{"compound": "Si(110), with one H on each top Si atom", "system": "etch step (*Si)(*SiH)2Si(OCH3) + H2O(g) → (*Si)(*SiH)Si(OCH3)(OH) + *SiH2 (H2O breaking the Si-Si chain bond), 1.25 nm² cell", "method": "RPBE//r2SCAN+rVV10", "remark": "not checked against measurements", "reactant adsorption energy (negative if bound) [eV]": 0.08, "energy of reaction (infinitely separated reactants to product) [eV]": 1.07, "relative energy of the product at the best site found (separated reactants as zero) [eV]": 1.00}
{"compound": "(0001)-oriented α-quartz (SiO2) with 9.7 × 10¹⁴ geminal surface hydroxyls per cm²", "system": "etch step (*O)SiF3 + FNO(g) → *ONO + SiF4(g) (FNO breaking the last Si-O back bond; once the site has reacted with 1 HF), 1.44 nm² cell", "method": "RPBE//r2SCAN+rVV10", "remark": "not checked against measurements", "reactant adsorption energy (negative if bound) [eV]": 0.03, "reaction energy ΔEr (free reactants → free products) [eV]": -0.20, "ΔE_rxn (separated reactants → separated products, best site found) [eV]": -0.44, "reaction energy from separated reactants to adsorbed products [eV]": -0.08}
{"compound": "Ge(111) with a full layer of F, one on each top Ge atom", "system": "etch step (*Ge)3GeF + HCl(g) → (*Ge)2GeClF + *GeH (HCl breaking the Ge-Ge back bond), 1.25 nm² cell", "method": "HSE06-D3(BJ)//r2SCAN+rVV10", "remark": "not checked against measurements", "adsorption energy before reaction (negative if bound) [eV]": -0.13, "product energy with respect to the separated reactants [eV]": 0.34}
{"compound": "β-Si3N4(0001) (NH2: 6.0/nm², NH: 6.0/nm²)", "system": "reaction N-H* + SiMe2Cl2 → N-SiMe2Cl* + HCl (first ligand exchange), 1.50 nm² cell", "method": "r2SCAN+rVV10", "remark": "not checked against measurements", "reactant adsorption energy (negative if bound) [eV]": -0.46}
{"compound": "monoclinic ZrO2(-111) hydroxylated to 4.5 bridging OH/nm²", "system": "reaction O-H* + Zr(MeCp)2Me(OMe) → O-Zr(MeCp)2(OMe)* + CH4 (first ligand exchange), 1.33 nm² cell", "method": "HSE06-D3(BJ)//r2SCAN+rVV10", "remark": "not checked against measurements; includes a rearrangement of the surface", "reactant adsorption energy (negative if bound) [eV]": -2.05}
{"compound": "α-AlF3(01-12) with one extra AlF3 formula unit", "system": "ligand transfer F* + HI → I* + HF, which hands I to the added Al atom (originally bonded to 5 F), 1.92 nm² cell", "method": "RPBE//r2SCAN+rVV10", "remark": "not checked against measurements", "adsorption energy before reaction (negative if bound) [eV]": -0.11, "reaction energy ΔE = E(separated products) − E(separated reactants) [eV]": 0.47, "reaction energy from the separated reactants to the adsorbed products, before desorption [eV]": 0.28, "ΔE_des of the gaseous product [eV]": 0.19}
{"compound": "hydroxylated anatase TiO2(001) bearing 4.7 terminal OH groups per nm²", "system": "etch step *Ti + *OH + HCl(g) → *Ti-Cl + H2O(g) (HCl turning OH into H2O), 1.28 nm² cell", "method": "r2SCAN+rVV10", "remark": "not checked against measurements", "adsorption energy before reaction (negative if bound) [eV]": -0.53, "reaction energy ΔE = E(separated products) − E(separated reactants) [eV]": 1.08, "reaction energy from the separated reactants to the adsorbed products, before desorption [eV]": -0.56}
{"compound": "otherwise unpassivated GaN(11-20) surface", "system": "reaction N2H4(g) + C2H5* → N2H3* + C2H6(g) (exchange with a surface group; the molecule's H atom bonds to the surface group's C atom, and the rest of the molecule stays on the surface) at a surface Ga atom, a neighbouring N bears H, 1.14 nm² cell", "method": "RPBE//r2SCAN+rVV10", "remark": "not checked against measurements", "adsorption energy before reaction (negative if bound) [eV]": -1.04, "net reaction energy including product desorption, from separated reactants to separated products [eV]": -0.32, "reaction energy from separated reactants to separated products, best site found [eV]": -0.98, "reaction energy from separated reactants to adsorbed products, before desorption [eV]": -0.04, "energy of desorption of the gaseous product [eV]": -0.28}